Computed values

According to DFT-r2SCAN, SrIn3 (Pmmn) has an interband ε2 (0.5 eV) of 51, an interband ε2 (0.75 eV) of 55, an interband ε2 (1 eV) of 33, an interband ε2 (1.25 eV) of 29, an interband ε2 (1.5 eV) of 26 and an interband ε2 (2 eV) of 24. According to DFT-r2SCAN, HfNiCuZn (F$\bar{4}$3m, no. 216) has an interband ε2 (0.5 eV) of 73, an interband ε2 (0.75 eV) of 65, an interband ε2 (1 eV) of 34, an interband ε2 (1.25 eV) of 19, an interband ε2 (1.5 eV) of 13 and an interband ε2 (2 eV) of 15. According to DFT-r2SCAN, LuAg$_{4}$ (I4/m, no. 87) has an interband ε2 (0.5 eV) of 15, an interband ε2 (0.75 eV) of 10, an interband ε2 (1 eV) of 11, an interband ε2 (1.25 eV) of 28, an interband ε2 (1.5 eV) of 43 and an interband ε2 (2 eV) of 23. At the DFT-r2SCAN level, Hf$_{2}$TiTaN (P4/mmm, no. 123) shows an interband ε2 (3 eV) of 14 and an interband ε2 (5 eV) of 9.3. At the DFT-r2SCAN level, Ti$_{3}$Zn$_{4}$ (R$\bar{3}$, no. 148) shows an interband ε2 (3 eV) of 11 and an interband ε2 (5 eV) of 8.7. According to DFT-r2SCAN, Hf3NiPt2GaAl2 (Amm2) has an interband ε2 (3 eV) of 15 and an interband ε2 (5 eV) of 12. According to DFT-r2SCAN, Ca$_{2}$Rh$_{4}$InSb$_{3}$ (P$\bar{4}$m2, no. 115) has an interband ε2 (3 eV) of 7.0 and an interband ε2 (5 eV) of 6.2. According to DFT-r2SCAN, WPd$_{12}$Al$_{3}$ (P4/mmm, no. 123) has an interband ε2 (0.5 eV) of 52, an interband ε2 (0.75 eV) of 49, an interband ε2 (1 eV) of 44, an interband ε2 (1.25 eV) of 46, an interband ε2 (1.5 eV) of 41 and an interband ε2 (2 eV) of 32.